{"compound": "La2CrAlO6", "space_group": "P4/mmm", "system": "on the lattice of Ac2CrAlO6", "method": "M05-2X", "theoretical bandgap energy [eV]": 7.7}
{"compound": "ScZr5Co6", "space_group": "Immm", "system": "no spin", "method": "r2SCAN", "theoretical bandgap energy [eV]": 0.0}
{"compound": "In5AlP6", "space_group": "Pm", "system": "(010) plane strained biaxially by +2.25%", "method": "PBE0-1/3", "theoretical bandgap energy [eV]": 2.5}
{"compound": "In3S4", "space_group": "R-3m", "method": "r2SCAN+rVV10", "theoretical bandgap energy [eV]": 0.0}